At the r2SCAN level, Mg5Cu3 (space group P4/mmm) shows an unscreened Drude plasma energy of 7.48 eV, a lowest unscreened intraband plasma energy over electric-field directions of 7.09 eV, a ħω of the lowest plasmon of 11.90 eV, a −Re(ε)/Im(ε) at a wavelength of 633 nm of 1.4, a solar absorptance of an opaque sample of 19 % and a daylight transmittance of a 10 nm film of 21 %. At the r2SCAN level, CaSc2Ga9 (space group P4/mmm) shows a DOS(EF) of 0.43 per eV per atom. At the r²SCAN+rVV10 level, Cu2ScTe3 (space group P21/m) shows a ΔEf of -0.6 eV/atom. At the r2SCAN level, AcZn3N3 (space group P63/m) shows a ΔE_hull of 0.0 meV atom⁻¹, an atomization energy per atom of 3.65 eV/atom, a density of 7.21 g/cm^3 and a formation energy per atom including spin-orbit coupling of -0.461 eV/atom.